Calculated properties

(100) RhSr₂ surface (I4/mcm, #140); r2SCAN meta-GGA; vacuum work function 2.4 eV
CuBS2 (Pna21), wavelength: 355, thickness: 2000, diameter: 80, bias: 5, gap: HSE06, bands: semilocal; a photodiode's simulation (drift-diffusion, with HSE06's gap and AMSET on r2SCAN's bands); QE at 355 nm 0.00 %; efficiency-bandwidth product 0.00 GHz
Al₃Hf (P4/mmm, #123); r2SCAN meta-GGA; crystal density 6.37 g/cm^3; energy relative to the most stable decomposition products -51 meV/atom; crystal binding energy relative to isolated atoms 4.72 eV per atom; total DOS at the Fermi energy 0.25 per eV per atom; vs lab value: Al3Hf (I4/mmm): density 6.31 g/cm³ (X-ray)
Si₁₃As₉ (P2/m, #10); r2SCAN meta-GGA; bulk modulus B 24 GPa
rock-salt MgSe (Fm3̄m, #225); an independent-particle absorption spectrum (r2SCAN, shifted to G0W0's gap); calculated absorption onset relative to the band gap 0.83 eV; birefringence value (Δn) at λ = 589 nm 0.000; 589 nm refractive index 2.41; vs lab value: refractive index 2.44 (rock salt, at 589 nm)
(011̄5) Ag₃Cs₈ surface (P3̄m1, #164); r2SCAN meta-GGA (remark: perhaps lowered by a distortion); E_surf 0.1 J/m2
AlNOF₄ (P2₁, #4); r2SCAN+rVV10; modulus of rigidity 30 GPa; E 74 GPa
SnHf₂N MAX phase (P6₃/mmc, #194); r2SCAN meta-GGA; bulk modulus B 161 GPa
Li2MgAg (Fm-3m), (310) surface; r2SCAN meta-GGA; E_surf 0.7 J/m2
Li₂CoMnV₂B₄O₁₂ (P2, #3); HSE06 hybrid DFT; calculated E_g (direct) 3.08 eV
Sc₂SrS₄ (Pnma, #62); r2SCAN+rVV10 with independent particles and HSE06's gap; spread of the absorption onset energy E_onset between polarisations 0.22 eV; ion-clamped dielectric constant within the independent-particle approximation (IPA) 6.28; theoretical maximum solar cell efficiency for a film 500 nm thick 5.7 %; absorption coefficient at 589 nm 0.00 per μm
Sn₂Te₃ (R3̄m, #166); rev-vdW-DF2; total magnetic moment per atom 0.0 μ_B/atom
MgGa3GeN5 (C2221), temperature: 300; Boltzmann equation in PET-MAD, on a structure that the potential relaxed and DFT didn't; isotropic average of the lattice thermal conductivity κ_l at 300 K from MLP-based BTE calculations 87.79 W/mK; highest principal lattice thermal conductivity at 300 K from the Peierls–Boltzmann equation with a machine-learned force field 95.09 W/mK; Boltzmann-transport lattice thermal conductivity κ_l along the poorest-conducting direction at 300 K from a machine-learned force field 75.31 W/mK; lattice thermal conductivity anisotropy ratio κ_max/κ_min at 300 K (BTE, machine-learned potential) 1.26; isotopically pure mean κ_L at 300 K (MLIP, BTE) 96.97 W/mK; mean relative phonon linewidth at 300 K (BTE, machine-learning potential) 0.34 %
(122) Ti₅Pb₅O₁₄ surface (P1, #1); r2SCAN+U (remark: may be polar); E_surf 0.8 J/m2
TiHfPb₂O₆ (Pc, #7); r2SCAN with the gap of HSE06, with independent particles; extinction coefficient k of the film at 532 nm 0.00; film refractive index at 532 nm 2.46
Al₂Y₆BC (Fm3̄m, #225); r2SCAN meta-GGA; bulk modulus B 70 GPa
Be₂ZnSe₃ (Imm2, #44); DD-RSH-CAM with spin-orbit coupling; calculated E_g^dir − E_g (DD-RSH-CAM) 0.29 eV
β-MnO₂ (P4₂/mnm, #136); HSE06 hybrid DFT; calculated E_g (direct) 2.20 eV; crystal density 5.29 g/cm^3; energy relative to the most stable decomposition products -33 meV/atom; vs lab value: band gap 0.25 eV (pyrolusite), density 5.03 g/cm³ (β)
ScZr2N3 (P63mc); DFT (PBEsol); mean atomic volume 12 Å³ per atom
Cu₂PbO₂ (C2/c, #15); r2SCAN+U; formation energy per atom -0.9 eV per atom
Ta₂AuLi₅Te₈ (P4̄2m, #111); r2SCAN meta-GGA; total magnetic moment per atom 0.0 μ_B/atom
CoPaGe (F4̄3m, #216), temperature: 300, mass of: Ge, mass: 118.7; Boltzmann equation in r2SCAN, with Ge's mass set to 118.7; relative coherence contribution to the lattice thermal conductivity at 300 K (BTE, r2SCAN, one element's mass changed) 8.00 %; four-phonon contribution to the total scattering rate of heat-carrying phonons at 300 K with one element's mass modified (BTE, r2SCAN) 15.0 %; phonon MFP at 50% κ_L accumulation at 300 K from the r2SCAN BTE with the atomic mass of one element modified 5.9 nm; κ_ph,a (300 K, r2SCAN BTE, modified mass for one atomic species) 2.53 W/mK; κ_L along b at 300 K (r2SCAN, phonon BTE, modified mass for one element) 2.53 W/mK; κ_L along c at 300 K (r2SCAN BTE, mass of one atomic species changed) 2.53 W/mK
In2TaSe2 (R3m); r2SCAN meta-GGA; formation energy per atom -0.6 eV per atom
Li6BeO4 (P42/nmc); HSE06 hybrid DFT; calculated E_gap 7.2 eV